First-principles data

NiKO6I (P312); mTASK; median optical transition energy E_med: 4.797 eV
Na2Se5 (C2/m), +1.5% shear strain between [001] and [010]; G0W0+BSE; median optical transition energy E_med: 3.405 eV
Sr2SH2 (I4/mmm); DFT-r2SCAN; median optical transition energy E_med: 6.688 eV
lead hexafluorozirconate (Cmme); mBJ; median optical transition energy E_med: 9.871 eV
SnCaN2 (P4/nmm); DFT-r2SCAN; median optical transition energy E_med: 6.008 eV
Pb2MgWO6 (P21/c); DFT-HSE06; median optical transition energy E_med: 6.829 eV
CsClF6 (R-3m); TASK; median optical transition energy E_med: 8.436 eV
HgPb3Se2Te2 (Amm2); mBJ; median optical transition energy E_med: 2.847 eV
BiIn2LaSe4 (P2/m), +1.2% biaxial strain in the (010) plane; DFT-r2SCAN; median optical transition energy E_med: 3.070 eV; E_strain: 1.792 meV atom⁻¹; average in-plane stress (tensile positive): 0.804 GPa
Cu2BeGeS4 (I-4), -1.5% biaxial strain in the (001) plane, other dimensions held; DFT-r2SCAN; median optical transition energy E_med: 5.630 eV; E_strain: 5.399 meV atom⁻¹; average in-plane stress (tensile positive): -3.174 GPa
tetragonal indium(II) telluride, +1.6% uniaxial strain along [001]; SCAN; median optical transition energy E_med: 3.160 eV
InNa5F8 (R-3m), started as C2/m; DFT-r2SCAN; median optical transition energy E_med: 14.21 eV; energy per atom referenced to the R-3m structure: 0.00 meV atom⁻¹
Ag2HgGeS2Te2 (Aem2); DFT-r2SCAN; median optical transition energy E_med: 3.566 eV
SrPbZn2O2S2 (P3m1), -1.2% uniaxial strain along [11-20]; rev-vdW-DF2; median optical transition energy E_med: 5.482 eV; E_strain: 0.756 meV atom⁻¹; longitudinal stress in uniaxial tension (+) or compression (−): -0.963 GPa
NbBaSbO6 (P312); DFT-PBEsol; median optical transition energy E_med: 8.097 eV; directional harmonic mean hole mass ⟨1/mh*⟩⁻¹: 1.842 m_0
TlRbK2Cl4 (P2/m); HSE06+BSE; median optical transition energy E_med: 7.029 eV